Calculations on Ba6Br2ClN3 [C2/m] with r²SCAN+rVV10 yield an electron density-of-states effective mass of 1.3 mₑ, a CB effective density of states at room temperature of 3.6e+19 per cm³, a CB1–CB2 separation of 0.40 eV, a m_h of 2.1 mₑ, a hole DOS effective mass of 5.0 mₑ and a 300 K effective density of valence-band states N_V of 2.8e+20 per cm³. With DFT (r2SCAN), we obtain for CaNPSr2 [P4/mmm] an electron density-of-states effective mass of 0.26 mₑ, a CB effective density of states at room temperature of 3.3e+18 per cm³, a CB1–CB2 separation of 0.25 eV, a m_h of 0.47 mₑ, a hole DOS effective mass of 0.71 mₑ and a 300 K effective density of valence-band states N_V of 1.5e+19 per cm³. Calculations on BC4N4Tl [I41/a] with DFT (r2SCAN) yield an electron density-of-states effective mass of 2.9 mₑ, a CB effective density of states at room temperature of 1.3e+20 per cm³, a CB1–CB2 separation of 0.00 eV, a m_h of 4.2 mₑ, a hole DOS effective mass of 9.9 mₑ and a 300 K effective density of valence-band states N_V of 7.8e+20 per cm³. With DFT (r2SCAN), we obtain for NOSe2Sm3 [C2/m] an electron density-of-states effective mass of 1.7 mₑ, a CB effective density of states at room temperature of 5.4e+19 per cm³, a CB1–CB2 separation of 0.11 eV, a m_h of 1.5 mₑ, a hole DOS effective mass of 2.6 mₑ and a 300 K effective density of valence-band states N_V of 1e+20 per cm³. Calculations on KLi2Np3S8 [R3m] with r²SCAN+rVV10 yield an electron density-of-states effective mass of 4.6 mₑ, a CB effective density of states at room temperature of 2.5e+20 per cm³, an energy offset of the next same-spin conduction band of 0.12 eV, an energy separation to the opposite-spin conduction band minimum of 1.07 eV, a m_h of 9.6 mₑ and a hole DOS effective mass of 7.1 mₑ. With r²SCAN+rVV10, we obtain for Hg2PBrCl [C2/m] an electron density-of-states effective mass of 0.50 mₑ, a CB effective density of states at room temperature of 8.9e+18 per cm³, a CB1–CB2 separation of 0.86 eV, a m_h of 0.93 mₑ, a hole DOS effective mass of 2.7 mₑ and a 300 K effective density of valence-band states N_V of 1.1e+20 per cm³. With DFT (r2SCAN), we obtain for PuNbO4 [C2/c] an electron density-of-states effective mass of 6.8 mₑ, a CB effective density of states at room temperature of 4.5e+20 per cm³, an energy offset of the next same-spin conduction band of 0.02 eV, a m_h of 36 mₑ, a hole DOS effective mass of 18 mₑ and a 300 K effective density of valence-band states N_V of 1.9e+21 per cm³. Calculations on N2SiSr [Pna21] with DFT (r2SCAN) yield an electron density-of-states effective mass of 4.3 mₑ, a CB effective density of states at room temperature of 2.3e+20 per cm³, a CB1–CB2 separation of 0.18 eV, a m_h of 1.5 mₑ, a hole DOS effective mass of 1.8 mₑ and a 300 K effective density of valence-band states N_V of 6.1e+19 per cm³. With DFT (r2SCAN), we obtain for CsBrF4 [C2/c] an electron density-of-states effective mass of 9.3 mₑ, a CB effective density of states at room temperature of 7.2e+20 per cm³, a CB1–CB2 separation of 0.00 eV, a m_h of 10 mₑ, a hole DOS effective mass of 18 mₑ and a 300 K effective density of valence-band states N_V of 1.9e+21 per cm³. Calculations on CsP3Zn4 [P4/mmm] with DFT (r2SCAN) yield an electron density-of-states effective mass of 0.60 mₑ, a CB effective density of states at room temperature of 1.2e+19 per cm³, a CB1–CB2 separation of 1.13 eV, a m_h of 0.65 mₑ, a hole DOS effective mass of 1.8 mₑ and a 300 K effective density of valence-band states N_V of 6.2e+19 per cm³. Calculations on Cs3O8Ta2Y [P-3m1] with DFT (r2SCAN) yield an electron density-of-states effective mass of 0.47 mₑ, a CB effective density of states at room temperature of 8.1e+18 per cm³, a CB1–CB2 separation of 0.05 eV, a m_h of 4.5 mₑ, a hole DOS effective mass of 13 mₑ and a 300 K effective density of valence-band states N_V of 1.1e+21 per cm³. With r²SCAN+U, we obtain for Cr14MoO24 [P-1] an electron density-of-states effective mass of 16 mₑ, a CB effective density of states at room temperature of 1.6e+21 per cm³, an energy offset of the next same-spin conduction band of 0.08 eV, a m_h of 5.9 mₑ, a hole DOS effective mass of 4.5 mₑ and a 300 K effective density of valence-band states N_V of 2.4e+20 per cm³. With r²SCAN+U, we obtain for F6FeGaLi [P42nm] an electron density-of-states effective mass of 0.59 mₑ, a CB effective density of states at room temperature of 1.1e+19 per cm³, an energy offset of the next same-spin conduction band of 0.32 eV, a hole DOS effective mass of 33 mₑ, a 300 K effective density of valence-band states N_V of 4.7e+21 per cm³ and a valence-band separation E_v1 − E_v2 within the VBM spin channel of 0.00 eV. With r²SCAN+rVV10, we obtain for Br2Cl4Cs2Pa [C2/m] an electron density-of-states effective mass of 7.4 mₑ, a CB effective density of states at room temperature of 5.1e+20 per cm³, an energy offset of the next same-spin conduction band of 0.01 eV, an energy separation to the opposite-spin conduction band minimum of 0.43 eV, a hole DOS effective mass of 19 mₑ and a 300 K effective density of valence-band states N_V of 2.1e+21 per cm³. With DFT (r2SCAN), we obtain for CoPS [Pca21] an electron density-of-states effective mass of 3.9 mₑ, a CB effective density of states at room temperature of 1.9e+20 per cm³, a CB1–CB2 separation of 0.02 eV, a m_h of 0.61 mₑ, a hole DOS effective mass of 2.8 mₑ and a 300 K effective density of valence-band states N_V of 1.2e+20 per cm³. Calculations on ordered K0.5Na0.5TlI2 [P2/m] with r²SCAN+rVV10 yield an electron density-of-states effective mass of 0.66 mₑ, a CB effective density of states at room temperature of 1.4e+19 per cm³, a CB1–CB2 separation of 0.26 eV, a m_h of 0.86 mₑ, a hole DOS effective mass of 0.89 mₑ and a 300 K effective density of valence-band states N_V of 2.1e+19 per cm³.